First-principles data

ωB97M-V/C-PCM//B3LYP-D4 gives the aqueous reaction HOCl + SiH3(GeH3) → HCl + SiH3(OGeH3) (undissociated molecules at 1 mol/L in pure water, no explicit solvent) (remark: checked against only a few measurements) a Gibbs free energy of reaction at 25 °C of -342.4 kJ/mol.
r²SCAN with a full core hole gives an O atom (of a hydroxyl; neighbours Zn at 1.99 Å (which has 4 O), Zn at 2.03 Å (4 O), Zn at 2.12 Å (6 O); H at 0.986 Å; 0.99 Å from the defect) at interstitial H (charge +1; as a hydroxyl; nearest metals Zn at 2.3 Å, Zn at 2.4 Å, In at 2.5 Å, Zn at 2.5 Å and Zn at 2.6 Å) in amorphous In-Zn oxide (In:Zn = 1:2) (1 eV broadening, energy scale calibrated to ZnO's measured peak) (remark: not checked against measurements; a learned potential made the glass) an absorption cross-section at the only O K-edge peak of 1.45 Mb.
DFT-r2SCAN gives an O atom (of a hydroxyl; neighbours Ga at 1.92 Å (which has 4 O), Zn at 2.01 Å (4 O), Zn at 2.28 Å (5 O); H at 1.025 Å; 1.02 Å from the defect) at interstitial H (charge +1; as a hydroxyl; nearest metals Ga at 2.2 Å, Ga at 2.4 Å, Zn at 2.5 Å, Zn at 2.7 Å and Zn at 2.9 Å) in a-Ga-Zn-O (cation ratio Ga:Zn = 1:2) (remark: such values missed their lab check; a learned potential made the glass) a ¹⁷O quadrupole coupling constant (C_Q) of 4.47 MHz and an asymmetry ηQ of the quadrupole coupling tensor of 0.60.
harmonic transition-state theory on r²SCAN+rVV10//rev-vdW-DF2 predicts that *Al(C2H5)3 + *RuCl2(CO)3 → *Al(C2H5)3Cl + *RuCl(CO)3 on the mixed Al/Ru-terminated RuAl(110) surface (remark: the same calculation in rev-vdW-DF2 missed its lab check on barriers; a bond is so stretched that an adsorbate may be little more than its pieces; the barrier may be too low, as DFT didn't follow the whole path; the slab's lower magnetic state isn't used) has a base-10 logarithm of the per-site reverse rate constant in s⁻¹ at 300 °C and unit coverages of 3.1.